Simulation summary

According to r2SCAN meta-GGA, magnesium platinum germanide (Mg2Pt3Ge) in R-3m has a mean Bader charge (Mg) of 1.63 e, a mean Bader charge (Pt) of -1.22 e and a mean Bader charge (Ge) of 0.40 e.